DFT results

anatase-type O2Sn by PBE+D3 -> direction-averaged optical dielectric constant 4.316, directionally averaged long-wavelength refractive index 2.078; vs measured: O2Sn (rutile, P42/mnm): electronic permittivity 3.9, refractive index 2.006
O2Ti (anatase), +1% uniaxial strain along [110] by DFT (PBEsol) -> direction-averaged optical dielectric constant 6.738, directionally averaged long-wavelength refractive index 2.596; vs measured: unstrained O2Ti (anatase, I41/amd): electronic permittivity 6.25 (at 600 nm), refractive index 2.5 (visible light, approximate average value)